Simulation summary

orthorhombic CaO5Ti2 in Pmmn by DFT-HSE06 => calculated bandgap energy 4.8 eV
tetragonal KNa2O4V in I-42m, at 7.5 gigapascals by DD-PBE0 => calculated bandgap energy 7.6 eV
rhombohedral ordered CaS0.5Se0.5 in R3m by LC-ωPBE => calculated bandgap energy 8.0 eV
hexagonal AgKTe in P6_3/mmc by HSEsol => calculated bandgap energy 1.3 eV